DFT results

We ran r2SCAN+rVV10 on a free-standing (-111) film of 8 cation layers cut from monoclinic (P21/c) ZrO2 (with 4 H2O taken up on each face per 44 Å² cell) (remark: not checked against measurements; some molecules are loosely bound and turn easily; sensitive to the arrangement of H) and found that its average nearest-neighbour bond length in cation plane 7 starting from the higher-vacuum-level face is 2.142 Å and its average nearest-neighbour bond length in cation plane 8 starting from the higher-vacuum-level face is 2.150 Å.
When a slab model of the orthorhombic Pca21 HfO2 (011) surface (free-standing, 8 cation layers) (c as the polar axis, O exchanged for F on the negative surface and F⁻ adsorbed on the positive surface, 3 of each per 1×2 cell of area 74 Å²) is calculated with r2SCAN+rVV10 (remark: not checked against measurements; it may have no barrier to the lower form; only metastable), the average bond distance in metal layer 7 counting from the positively polarised surface is 2.123 Å and the average bond distance in metal layer 8 counting from the positively polarised surface is 2.049 Å.
When a free-standing (111) film of 8 cation layers cut from polar orthorhombic (Pca21) Hf0.5Zr0.5O2 (polar axis c, Hf and Zr in alternate planes, with 1 × (OH⁻ added on the positive face and H⁺ added on the negative face) per 45 Å² cell) is calculated with r2SCAN+rVV10 (remark: not checked against measurements), the average bond distance in metal layer 7 counting from the positively polarised surface is 2.139 Å and the average bond distance in metal layer 8 counting from the positively polarised surface is 2.119 Å.